Computed values

Nb$_{7}$Ta$_{5}$ [Cmmm] by DFT (r2SCAN) => orbital-resolved DOS at E$_{F}$ for Ta 5d (eV⁻¹ per Ta atom) 1.13, orbital-resolved DOS at E$_{F}$ for Nb 4d (eV⁻¹ per Nb atom) 1.16
SrPdO2 [Cmme] by DFT (r2SCAN) => orbital-resolved DOS at E$_{F}$ for Sr 4d (eV⁻¹ per Sr atom) 0.022, orbital-resolved DOS at E$_{F}$ for Pd 4d (eV⁻¹ per Pd atom) 0.76, orbital-resolved DOS at E$_{F}$ for O 2p (eV⁻¹ per O atom) 0.33
Ag2RhIn [P4/mmm] by DFT (r2SCAN) => orbital-resolved DOS at E$_{F}$ for Ag 4d (eV⁻¹ per Ag atom) 0.024, orbital-resolved DOS at E$_{F}$ for Rh 4d (eV⁻¹ per Rh atom) 0.35, orbital-resolved DOS at E$_{F}$ for In 5s (eV⁻¹ per In atom) 0.057, orbital-resolved DOS at E$_{F}$ for In 5p (eV⁻¹ per In atom) 0.24
Ni8RuS8 [Fm-3m] by DFT (r2SCAN) => orbital-resolved DOS at E$_{F}$ for Ni 3d (eV⁻¹ per Ni atom) 0.93, orbital-resolved DOS at E$_{F}$ for Ru 4d (eV⁻¹ per Ru atom) 0.44, orbital-resolved DOS at E$_{F}$ for S 3p (eV⁻¹ per S atom) 0.55